First-principles data

- ilmenite zinc tin trioxide: an optimally tuned hybrid (PBE-based) tuned fraction of short-range exact exchange 24.3 %, second central moment of the Wannier function used in the tuning procedure 0.98 Å²
- LiNi4O5 in I4/m, No. 87: DFT-r2SCAN average volume per atom 8.7 A^3/atom
- Cs3Mo15Te17 in P63/m: DFT-r2SCAN magnetization M 0.00 μB/atom
- Ag2CdS3SeSi in Cm, No. 8: DFT-r2SCAN average volume per atom 23.0 A^3/atom